DFT results

NiPO4 in P3121 was studied in MACE-MPA-0 (machine-learned potential), where its volume equals 14.3 Å^3/atom. trigonal Ca2Mg4PBi3 in P3m1 was studied in PET-OMAD-S (machine-learned potential), where its modulus of rigidity (Hill average) equals 24.27 GPa, its modulus of elasticity (Hill average) equals 60.24 GPa, its C11 equals 71.27 GPa, its C12 equals 28.03 GPa, its C13 equals 22.81 GPa and its C33 equals 60.91 GPa. Within r2SCAN0, tetragonal ordered Sc0.5In0.5N in P4/mmm (uniaxial ε_[110] = +1%, ε⊥ = 0) is found to have a theoretical Eg of 2.46 eV. Within LDA, trigonal HfMoN2 in P3m1 is found to have a mean density of states in a window of roughly ±0.4 eV centred on EF of 0.360 states/eV per atom. Within PBEsol+D3(BJ), orthorhombic ordered In0.5Al0.5P0.5As0.5 in Pmm2 is found to have a volume of 23.3 Å^3/atom. Within PBEsol, tetragonal ordered ZrGe0.5Si0.5O4 in I-4 is found to have a volume of 10.1 Å^3/atom. FeRu in Pm-3m was studied in PBEsol (remark: not the ground state), where its C44 equals 175.2 GPa, its maximum spin magnetic moment on a single atom equals 2.360 μB, its transverse wave speed cT in a polycrystalline solid equals 3.186 km/s and its θD from the mean sound velocity equals 459.0 K. rhombohedral ScBiO3 in R3c was studied in PBE, where its lowest q = 0 optical phonon frequency ν_opt (minus sign if imaginary) equals 82.35 cm-1.